With MACE-MPA-0 (machine-learned potential), we obtain for LaAg4Zn (#65) (remark: without LO-TO splitting) a maximum zone-center phonon frequency (no LO-TO splitting) of 175 cm⁻¹. With HSE, we obtain for Al4AsSb3 (P-4m2) (+2% uniaxial strain along [100], other dimensions held) a computed direct gap Eg,dir of 1.453 eV. With MACE-MPA-0 (machine-learned potential), we obtain for Na3AuSe2 (R-3c) a ΔHf of -0.91 eV/atom. Calculations on Cu2SiSTeSe (#4) with r²SCAN yield an average volume per atom of 21.1 Å³ per atom. Calculations on CaO (#194) with r2SCAN+D4 yield a static dielectric constant κ of 12.6. Measurements on CaO (Fm-3m) find a static permittivity of 11.8 (283 K, at 2 MHz). Calculations on ordered LaHg0.75Zn0.25 (#123) (at 8 GPa) with r²SCAN yield a lowest ω_opt(Γ) (< 0 if imaginary) of 42.35 cm⁻¹. With r²SCAN, we obtain for Cu2CdIn2Se3S2 (#8) a density of 5.342 g/cm^3, a ⟨dNN⟩ of 2.407 Å, a cell parameter a of 21.25 Å, a b-axis lattice constant of 4.077 Å, a unit-cell parameter c of 5.733 Å and a lattice angle β of the conventional cell of 105.4 deg. With r2SCAN+SOC, we obtain for MgLu2GeO6 (#146) ((0001) plane strained biaxially by +1.2%) an average volume per atom of 11.2 Å³ per atom. With r²SCAN, we obtain for SrO (#194) (initial space group P63/mmc) a compression modulus of 75 GPa. In experiments on SrO (Fm-3m), the bulk modulus is 88 GPa (ultrasonics). Calculations on Zr3Ni2Ga (#123) with GGA-PBEsol yield a lowest ω_opt(Γ) (< 0 if imaginary) of 62.26 cm⁻¹. Calculations on VRu3O8 (#71) with PET-OMat-S (machine-learned potential) yield a lowest ω_opt(Γ) (< 0 if imaginary) of -50.74 cm⁻¹. Calculations on Ga2Al3Bi5 (I-4m2) (on the lattice of Ga2Al3Sb5) with r²SCAN yield a lowest ω_opt(Γ) (< 0 if imaginary) of 27.21 cm⁻¹. Calculations on RbScO2 (P63/mmc) (-2% uniaxial strain along [1-100]) with CAM-B3LYP yield a lowest ω_opt(Γ) (< 0 if imaginary) of 68.27 cm⁻¹. With HSE, we obtain for HfTiMnAu (#99) (fixed HfTiMnNi cell) a near-Fermi-level density of states (DOS, window half-width ≈ 0.2 eV) of 0.538 states/eV per atom and an average band velocity magnitude at EF of 4.285 10⁵ m/s. With GGA-PBEsol, we obtain for FeCo2Ga (#225) (remark: without LO-TO splitting) a maximum zone-center phonon frequency (no LO-TO splitting) of 265 cm⁻¹. Calculations on PdO2F2 (#2) with DD-r2SCANH yield a computed direct gap Eg,dir of 2.450 eV.